r²SCAN run on Hf2ZrIrN [Cmcm] finished: mean Hf Bader volume = 13.8 Å^3, mean Zr Bader volume = 14.8 Å^3, mean Ir Bader volume = 27.7 Å^3, mean N Bader volume = 12.4 Å^3